Calculated properties

formula	space group	system	theory	remark	result
cristobalite-like GeSe<sub>2</sub>	I-42d	Rh<sub>Ge</sub> defect, Δμ<sub>i</sub> = 0 for all elements, relative to the elemental phases	rev-vdW-DF2 with HSE06 band edges	not checked against measurements	formation energy with Fermi level in mid gap 1.37 eV; most stable charge with Fermi level in mid gap -1 e
diffusion of the pair of substitutional Si and a vacancy on Ta sites along the (10-12) twin boundary in WC-type TaN	-	-	RPBE	not checked against measurements; not relaxed in its magnetic state	segregation energy from the same defect in bulk TaN (negative if bound) -1.30 eV
SiO2 on 4H-SiC(1-100)	-	C atom (bonded to 1 C at 1.51 Å and 3 Si at 1.94 to 1.98 Å; bonded to the added C; 1.1 Å into the 4H-SiC from the interface) at interstitial C (charge +1; spin moment 1 μB; 0.9 Å into the 4H-SiC from the interface) in a stack	r²SCAN ΔSCF on HSE06 geometries	atoms' shifts narrowly missed their lab check; one small model of the interface; the mean of any spin-split line; includes a wider rearrangement of the stack; atoms move off their sites	core-level C 1s binding-energy shift (relative to the mean line inside the 4H-SiC without the defect) 1.67 eV
the gas-phase dissociative ionization e⁻ + GeMe3(NSi2H6) → GeMe3⁺ + NSi2H6 + 2 e⁻	-	-	CCSD(T)//ωB97X-D3(BJ)	not checked against measurements	thermochemical threshold energy at 0 K 10.65 eV
additional zinc atom in the amorphous TiSi matrix	-	largest interstitial voids as initial sites, relaxed, arithmetic mean over sites	PBEsol on r²SCAN geometries	not checked against measurements; a learned potential made the glass	solution energy (against bulk Zn) 0.55 eV
the reaction SiH3CH3* → CH3* + SiH3* on Si-terminated C54-TiSi2(111) precovered with 10.3 CH3 per nm²	-	1.36 nm² cell	rev-vdW-DF2	the layer has a lower arrangement that the search missed; the surface itself rearranges; counts from the reactant's rearranged layer; may include a further rebuilding of the surface; the barrier may be too low, as DFT didn't follow the whole path	C-Si distance in the transition state (breaking bond) 2.53 Å; magnitude of the transition state's imaginary frequency (rigid slab) 440 cm-1; net Bader charge on the adsorbate in the transition state -0.29 e; zero-point correction to the forward barrier -0.09 eV
monoclinic HfO2	P21/c	La on Hf's site next to Ta on Hf's site, charge -1, spin 1/2, about C1 symmetry, nucleus: Hf with 7 O at 2.06 to 2.26 Å, 3.41 Å from the atom with the most spin	PBEsol on HSE06 geometries	-	net spin on the atom (in its Voronoi cell) 0.021 electrons
initially clean Al(111) with 21.8 O atoms added per nm²	-	recoil ejection of AlO from the surface, outward-normal kick to the whole AlO group incl. shared ligands, 4 Al-Al, 3 Al-O and 2 O-Al bonds to the surface, Al 0.66 Å below the highest atom, 0.83 nm² cell, 0 K	PBEsol on r²SCAN geometries	the same calculation in r2SCAN missed its lab check on differences between elements' cohesive energies	frozen-atom removal energy (to take neutral AlO far away with every atom frozen) 12.68 eV
4H-SiC	P6<sub>3</sub>mc	vanadium substituting for Si next to F in an interstitial position, 4H polytype, charge +2, on the Si site with 4 C at 1.88 to 1.89 Å, atom: F with 1 C at 1.46 Å and 1 V at 1.88 Å, part of the defect	HSE06 ΔSCF on r²SCAN geometries	such values missed their lab check, which had only other elements	core-level F 1s binding-energy shift (relative to F on C's site at charge +1) -0.04 eV
Si(100)-2×1 fully covered by F-Si-Si-F dimers	-	one impact of a neutral 5 eV H atom, normal incidence, aimed 0.1 Å from the highest Si atom, on a line passing 0.59 Å from an F 1.5 Å above the top and 0.10 Å from an Si at the top, slab at 0 K	r²SCAN molecular dynamics	not checked against measurements; the total energy wasn't well conserved; one trajectory, not a mean	kinetic energy of the reflected H 2.95 eV; share of its energy that the reflected H keeps 58.9 %
gas-phase protolysis Ti(N(CH3)2)2Cl2 + N2H4 → Ti(N(CH3)2)2(NH2NH)Cl + HCl	-	-	PBE0-D3(BJ) on a saddle from the learned potential OrbMol-v2	not checked against measurements; DFT didn't confirm this saddle	transition-state electronic energy relative to the separated reactants (singlet path, step 2 of 2) 19.2 kJ/mol
Hf(NH2)Cp2Cl2 adsorbed on Hf/N-terminated HfN(100)	-	-	RPBE//rev-vdW-DF2	the same calculation in rev-vdW-DF2 missed its lab check; an adsorbate's ring lies on the surface, and has nearly left its metal	formation energy (against Hf(s), CH4(g), HCl(g), NH3(g) and H2(g)) 7.37 eV
2H-WSe2	P63/mmc	Re on W's site, net spin 0 μB at charge +1 and 1 μB at charge 0	HSE06 + one-dimensional multiphonon theory	the carrier changes its orbital on the way; from an extrapolated curve; near or past the s-wave limit, so it only shows fast capture; such values missed their lab check badly, and real capture can be far faster	direct multiphonon capture cross-section at 300 K (electron capture at charge +1) 1.2e-13 cm²; direct multiphonon capture cross-section at 150 K (electron capture at charge +1) 1e-13 cm²; direct multiphonon capture cross-section at 450 K (electron capture at charge +1) 1e-13 cm²; direct multiphonon capture coefficient at 300 K (electron capture at charge +1) 2.1e-06 cm³/s; activation energy of the capture cross-section near 300 K (electron capture at charge +1) 0.00 eV
SiH<sub>2</sub>I<sub>2</sub> on pristine cubic (bixbyite) In<sub>2</sub>O<sub>3</sub>(111)	-	molecularly adsorbed at 0.56 per nm²	RPBE-D3//r²SCAN+rVV10	not checked against measurements; at best metastable, as a reacted form is lower in r2SCAN+rVV10	adsorption energy (negative if bound) -0.67 eV
2H-MoTe<sub>2</sub>	P6<sub>3</sub>/mmc	Er<sub>Mo</sub> defect	r²SCAN+rVV10 with HSE06 band edges	the carriers may be the host's own; such peaks were too low in GaN; this method missed its lab check on levels	emission peak if radiative (electron capture at charge 0) 0.66 eV
reaction Ru(CH2CHCHCH2)(CO)3(g) + 0.6136 chd(g) → Ru(s) + 21/22 C6H6(g) + 19/22 CH2CHCHCH2(g) + 3/2 CO2(g)	-	chd: 1,3-cyclohexadiene	CCSD(T) with measured sublimation enthalpies	-	reaction enthalpy at 298 K -0.78 eV
an O vacancy holding one H in amorphous In-Ga-Zn oxide (In:Ga:Zn = 3:1:2)	-	mean over sites	HSE06 + transition-state theory with r²SCAN prefactors	a learned potential made the glass; not checked against measurements; in r2SCAN it would probably ionise first at some sites	log10 of the lowest-barrier hop's rate per second (charge +1, H moves among the metals, at 100 °C) -7.9; log10 of the lowest-barrier hop's rate per second (charge +1, H moves among the metals, at 250 °C) -2.0; log10 of the lowest-barrier hop's rate per second (charge +1, H moves among the metals, at 400 °C) 1.2
reaction Ir(cod)(Cp)* + O* → Ir(cyclo[CCHCHCHCH])(cod)* + OH* on Ir(111)	-	cod: 1,5-cyclooctadiene	harmonic transition-state theory on RPBE//rev-vdW-DF2	an adsorbate's ring lies on the surface, and has nearly left its metal; a lower path, on which other bonds change too, may exist; only an estimate, as no saddle converged	log10 of the backward rate constant in s⁻¹ (300 °C, per site at unit coverages) -5.0
zinc-blende BN	-	Be<sub>B</sub>–V<sub>N</sub> pair, charge -1, spin 1/2, about Cs symmetry, nucleus: N with 3 B at 1.52 to 1.53 Å and 1 Be at 1.70 Å, 4.06 Å from the atom with the most spin	DD-PBE0 on HSE06 geometries	-	isotropic ¹⁴N hyperfine coupling a 3.46 MHz; axial ¹⁴N hyperfine coupling b (A∥ = a + 2b) 0.70 MHz; quadrupole coupling eQVzz/h of ¹⁴N -1.87 MHz; net spin on the atom (in its Voronoi cell) 0.011 electrons
wurtzite AlN with Si on 6.25% of the cation sites and compensating vacancies on 2.08% of the cation sites	-	(0001) film at +3% biaxial strain, one quasi-random Al44Si3N48 cell, uniform polarization reversal through the layered hexagonal structure	r²SCAN+rVV10	-	mean travel of the anions relative to the cations 1.077 Å; effective charge of an anion over its travel -3.05 e
a-InGaZnO (In:Ga:Zn = 1:1:4)	-	O atom (bonded to 1 Ga and 2 Zn at 1.86 to 1.95 Å), pristine structure from quench run 5	r²SCAN with semicore states	such values missed their lab check; a learned potential made the glass	quadrupole coupling C_Q of ¹⁷O 5.70 MHz
adsorbed SiH<sub>3</sub>OCH<sub>3</sub> on the silicon-terminated (210) surface of HfSi (indexed with b < c < a)	-	-	rev-vdW-DF2	-	shortest bond from adsorbate O to surface Hf 2.12 Å; shortest bond from adsorbate Si to surface Hf 2.78 Å; shortest bond from adsorbate H to surface Hf 1.96 Å; C-H bond length within the adsorbate 1.10 Å; C-O bond length within the adsorbate 1.44 Å; O-Si bond length within the adsorbate 1.81 Å
amorphous Ga-Zn-O with Ga:Zn = 1:1	-	O atom (of a hydroxyl; neighbours Zn at 1.92 Å (which has 4 O), Zn at 2.11 Å (4 O), Zn at 2.21 Å (4 O); H at 0.976 Å; 0.98 Å from the defect) at interstitial H (charge +1; as a hydroxyl; nearest metals Zn at 2.4 Å, Zn at 2.4 Å, Zn at 2.4 Å, Zn at 2.7 Å and Ga at 2.7 Å)	HSE06 ΔSCF on r²SCAN geometries	a learned potential made the glass; without the cell's charged background, about 0.2 eV higher per unit of positive charge	core-level O 1s binding-energy shift (relative to its element's mean in the defect-free film) 1.65 eV
amorphous In-Ga-O with In:Ga = 1:2	-	Ga atom (bonded to 5 O at 1.89 to 2.10 Å), pristine structure from quench run 8	r²SCAN with semicore states	such values missed their lab check; a learned potential made the glass	quadrupole coupling C_Q of ⁷¹Ga 24.2 MHz
a-InGaZnO (In:Ga:Zn = 1:4:1)	-	Zn atom (bonded to 4 O at 1.88 to 2.09 Å), pristine structure from quench run 4	r²SCAN with semicore states	such values missed their lab check; a learned potential made the glass	quadrupole coupling C_Q of ⁶⁷Zn -25.7 MHz
N vacancy near the interface of SiO<sub>2</sub> on the polar faces of GaN	-	0.7 Å into GaN from interface 2, N-face GaN (000-1) / SiO<sub>2</sub>, mixed 3 Ga, 1 Si coordination	DFT (r2SCAN)	one site in one model; a metastable level in HSE06; the same calculation in HSE06 missed its lab check	transition level above valence band of GaN (0/-1) 2.32 eV
clean (110) facet of RuAl	-	ordered monolayer of the carboxylic acid C8H8O2 (R-COOH → RCOO* + ½ H2, R = benzyl), grafting density 3.99 molecules/nm², 2 per simulation cell	BEEF-vdW on rev-vdW-DF2 geometries	not checked against measurements; r2SCAN+rVV10's magnetism here may be an artefact	reaction energy per molecule (from the uncoated surface and the gas, negative if favourable) -1.32 eV; work function of the uncoated surface 4.91 eV
a single Mo adatom on Nb(100)	-	-	transition-state theory on RPBE with r²SCAN+rVV10's prefactor	the same calculation in r2SCAN+rVV10 missed its lab check on barriers; the saddle is unconfirmed	rate per path of hopping in the easiest direction (25 °C) 7e-09 s⁻¹; rate per path of hopping in the easiest direction (100 °C) 0.00011 s⁻¹
Si<sub>3</sub>N<sub>4</sub>/GaN structure with polar interfaces	-	N vacancy (charge +3; 4.0 Å into the amorphous Si3N4 from the interface at the N face (000-1) of GaN; nearest its centre are Si at 1.7 Å, N at 1.7 Å and N at 2.1 Å) in a stack	PBEsol on HSE06 geometries	atoms' shifts narrowly missed their lab check; one small model of the interface	initial-state N 1s binding-energy shift caused by the defect (one atom 3.1 Å from the defect's centre, the higher in value of 2 sorts there) 1.25 eV; initial-state Si 2p binding-energy shift caused by the defect (one atom 3.1 Å from the defect's centre, the lower in value of 2 sorts there) 0.81 eV; initial-state Si 2p binding-energy shift caused by the defect (one atom 3.1 Å from the defect's centre, the higher in value of 2 sorts there) 1.27 eV; initial-state Si 2p binding-energy shift caused by the defect (one atom 3.4 Å from the defect's centre) 1.68 eV
the aqueous cleavage of the Cd-Se bond of Cd(OH)(H2O)2-SeH (a cluster model of CdSe) by acid hydrolysis with H3O⁺	-	3 further explicit waters, etchant at 1 mol/L, hydrolysis	ωB97M-V/SMD//B3LYP-D4	this method missed its lab check; includes the metal's uptake of water; the metal may hold too few waters	Gibbs energy of the reactant complex relative to the separated reactants (25 °C) -56.6 kJ/mol; Gibbs energy of the product complex relative to the separated reactants (25 °C) -14.8 kJ/mol
α-cristobalite SiO2(101) with 4.9 single silanols per nm²	-	band of the bend of OH bonded to Hf and Si (one mode per cell) at the reacting site before the step O-HfBr3* + NH3 → O-HfBr2(NH2)* + HBr (earlier: HfBr4 binds at O-H and loses Br as HBr), 1.6 nm² cell	DFT-PBEsol	not checked against measurements; rough, from few k-points	infrared intensity (per cell, summed over both in-plane directions) 90 km/mol
intermediate in the gas-phase formation of GaH<sub>2</sub>F and BH<sub>2</sub>F from GaHF<sub>2</sub> and BH<sub>3</sub> via ligand exchange	-	2S+1 = 1, both reactant-side and product-side bonds present	ωB97X-D3(BJ)	-	B-F distance (bond that the reaction forms) 1.53 Å; B-F Mayer bond order (bond that the reaction forms) 0.63